Computed values

We ran HSE06-D3(BJ) on r2SCAN+rVV10 geometries on one CO2 molecule on free-standing monolayer h-BN with a triangular 16-atom hole (ten B and six N) whose 12 rim atoms are replaced by O (the relaxed defect's two sides differ, and one is called the upper, in its physisorption well on the way in from above) and found that its calculated band gap at Γ for a periodic sheet of 112 atoms is 6.06 eV.